Within DFT (r2SCAN), Cd1 O3 Zn2 [No. 36] (remark: no self-trapped carrier was found) is found to have an electron self-trapping energy of 0.00 eV.
Within r²SCAN+rVV10, H2 O6 S1 Ti1 [No. 14] is found to have an electron self-trapping energy of 0.93 eV, a depth of the self-trapped electron's level of 2.01 eV and a depth of the level of an electron self-trapped on Ti of 2.01 eV.
Tl6W2TeO18 [P321] was studied in r²SCAN+rVV10 (remark: no self-trapped carrier was found), where its electron self-trapping energy equals 0.00 eV.
titanium dioxide [No. 227] was studied in DFT (r2SCAN), where its electron self-trapping energy equals 0.15 eV, its depth of the self-trapped electron's level equals 0.74 eV and its depth of the level of an electron self-trapped on Ti equals 0.74 eV.
Na2 O15 P3 Sb1 Ti2 [No. 2] was studied in DFT (r2SCAN), where its electron self-trapping energy equals 0.70 eV and its depth of the self-trapped electron's level equals 2.01 eV.
Within r²SCAN+rVV10, H6 K2 O6 Ti1 [No. 148] is found to have an electron self-trapping energy of 0.92 eV, a depth of the self-trapped electron's level of 2.02 eV and a depth of the level of an electron self-trapped on Ti of 2.02 eV.
Within DFT (r2SCAN), bismuth orthoborate [No. 19] is found to have an electron self-trapping energy of 0.66 eV, a depth of the self-trapped electron's level of 2.41 eV and a depth of the level of an electron self-trapped on Bi of 2.41 eV.
Cs2 F9 Na1 O3 Rb2 Sn1 W1 [No. 160] was studied in DFT (r2SCAN), where its electron self-trapping energy equals 1.68 eV, its depth of the self-trapped electron's level equals 3.80 eV and its self-trapping energy of an electron on a metal or metalloid equals 1.68 eV.
Ce1 O6 Sr2 Zr1 [No. 14] was studied in DFT (r2SCAN), where its electron self-trapping energy equals 0.84 eV, its depth of the self-trapped electron's level equals 1.62 eV and its self-trapping energy of an electron on a metal or metalloid equals 0.84 eV.
O32 Ti13 Zn6 [No. 146] was studied in DFT (r2SCAN), where its electron self-trapping energy equals 0.66 eV, its depth of the self-trapped electron's level equals 1.56 eV and its depth of the level of an electron self-trapped on Ti equals 1.56 eV.
Sc2WO6 [P321] was studied in DFT (r2SCAN), where its electron self-trapping energy equals 0.41 eV and its depth of the self-trapped electron's level equals 1.30 eV.
O5 Ta1 V1 [No. 62] was studied in r²SCAN+rVV10, where its electron self-trapping energy equals 0.18 eV, its depth of the self-trapped electron's level equals 1.08 eV and its self-trapping energy of an electron on a metal or metalloid equals 0.18 eV.
Within r²SCAN+rVV10, Bi1 F7 Sb1 [No. 1] is found to have an electron self-trapping energy of 1.94 eV, a depth of the self-trapped electron's level of 3.84 eV and a self-trapping energy of an electron on a metal or metalloid of 1.94 eV.
Within DFT (r2SCAN), gallium vanadate [No. 63] is found to have an electron self-trapping energy of 0.61 eV and a depth of the self-trapped electron's level of 1.51 eV.
Within r²SCAN+rVV10, B12 O25 Zn8 [No. 215] is found to have an electron self-trapping energy of 0.91 eV, a depth of the self-trapped electron's level of 1.92 eV and a depth of the level of an electron self-trapped on Zn of 1.92 eV.
Within DFT (r2SCAN), calcium metaplumbate [No. 161] (remark: no self-trapped carrier was found) is found to have an electron self-trapping energy of 0.00 eV.
Bi1 O4 Sc1 [No. 13] was studied in DFT (r2SCAN) (remark: no self-trapped carrier was found), where its electron self-trapping energy equals 0.00 eV.
Within DFT (r2SCAN), β-yttrium disilicate [No. 12] (remark: no self-trapped carrier was found) is found to have an electron self-trapping energy of 0.00 eV.
Within r²SCAN+rVV10, F6 Ge1 Ti1 [No. 1] is found to have an electron self-trapping energy of 1.53 eV and a depth of the self-trapped electron's level of 3.12 eV.
Na2 O3 Ti1 [No. 36] was studied in DFT (r2SCAN), where its electron self-trapping energy equals 0.84 eV, its depth of the self-trapped electron's level equals 1.98 eV and its depth of the level of an electron self-trapped on Ti equals 1.98 eV.
Within DFT (r2SCAN), molybdenum trioxide [No. 13] (remark: no self-trapped carrier was found) is found to have an electron self-trapping energy of 0.00 eV.
Hf2 O9 V2 [No. 64] was studied in DFT (r2SCAN), where its electron self-trapping energy equals 0.87 eV, its depth of the self-trapped electron's level equals 1.94 eV and its self-trapping energy of an electron on a metal or metalloid equals 0.87 eV.
Within DFT (r2SCAN), calcium pyrovanadate [No. 92] is found to have an electron self-trapping energy of 0.75 eV, a depth of the self-trapped electron's level of 1.69 eV and a self-trapping energy of an electron on a metal or metalloid of 0.75 eV.
Ag1 Au2 Na1 O6 Ti2 [No. 12] was studied in DFT (r2SCAN) (remark: no self-trapped carrier was found), where its electron self-trapping energy equals 0.00 eV.